Simulation summary

compound & space group & case & method & remark & ΔE$_{sub}$ [eV] \\
\hline
Ti$_3$Ag & P4/nmm, No. 129 & Cd$_\text{Ag}$, site fraction 1/8 & r²SCAN & - & -0.2 \\
Mg$_2$LaAg & F-43m, No. 216 & Au$_\text{Mg}$ (next to 4 Ag and 4 Mg), site fraction 1/16 & r²SCAN+SOC & doubtful: it includes the strain energy of another functional's geometry & -0.3 \\